r²SCAN+U, Reuss's bound at 300 K gives Ca2MnF6 (P-3m1) a r2SCAN+U Reuss bulk modulus BR at 300 K of 87.5 GPa.
HSE06+D3 gives PbSrO₂ (P2₁/m) (temperature: 300) a κph at 300 K along the most thermally conductive direction, from the BTE at the HSE06 level of 8.18 W m⁻¹ K⁻¹, an average isotopically pure lattice thermal conductivity at 300 K (BTE, HSE06) of 4.54 W m⁻¹ K⁻¹, a fraction of the scattering of heat-carrying phonons arising from four-phonon (4ph) processes in an HSE06 Boltzmann transport calculation at 300 K of 5.0 %, a cutoff MFP giving half of the total lattice thermal conductivity at 300 K by the BTE with the HSE06 hybrid functional of 22.6 nm, a phonon thermal conductivity along a at 300 K from the BTE with HSE06 force constants of 3.99 W m⁻¹ K⁻¹ and a phononic thermal conductivity κph parallel to the crystallographic b axis at 300 K from the BTE at the HSE06 level of 8.18 W m⁻¹ K⁻¹.
r²SCAN predicts that ScBiSe₃ (P2₁/m) has a formation energy of -1.17 eV per atom.
r²SCAN predicts that the (011) surface of Ca2Cu2Ga (Immm) has a work function Φ of 2.54 eV.
r²SCAN predicts that CaBi2O5 (Pbca) has a B0 of 81 GPa.
r²SCANh gives HgCu₂SiTe₃Se (Cm) a net spin moment of 0.00 μB per atom.
r²SCAN+U gives a neutral O monovacancy (V_O) in Ti₂Mn₃Li₃O₁₀ (P-1) (under oxygen-rich conditions) a defect formation energy of 3.28 eV.
r²SCAN+rVV10 gives Sc₂PbO₂ (I4/mmm) a net spin moment of 0.00 μB per atom.
r²SCAN gives Al₂MoTi₃ (P-3m1) a density of 5.10 g cm⁻³, an E_hull (compound itself excluded from the hull) of -30 meV per atom, an atomisation energy per atom of 4.90 eV per atom and a Fermi-level density of states of 0.34 per eV per atom.
r²SCAN gives In₄Zr₈N₅ (P3m1) (treated as non-magnetic) a density of 7.25 g cm⁻³, an atomisation energy per atom of 5.82 eV per atom and a Fermi-level density of states of 0.355 per eV per atom.
r²SCAN+rVV10 predicts that a (001) slab of TiScTlO₄ (P4/nmm) (remark: the crystal distorts in a learned potential) has an electron affinity at the semilocal level of 2.15 eV and a semilocal ionization energy of 4.31 eV.
r²SCAN gives the (010) surface of AgGaS2 (Pna21) a specific surface energy of 0.42 J/m^2.
r²SCAN gives TaGe₃₂Si₃₁ (P-43m) a formation energy of 0.06 eV per atom.
r²SCAN+rVV10 predicts that Ti₅KTe₁₀ (P-1) has a V/N of 33.7 Å³ per atom.
HSE predicts that ZrNF (P2₁/c) has a V/N of 12.6 Å³ per atom.
HSE predicts that SnWO4 (Pnna) has a formation energy of -1.83 eV per atom. Measurements on SnWO4 (phase not stated) find a formation enthalpy of -1163 kJ/mol, or -2.009 eV/atom (298 K).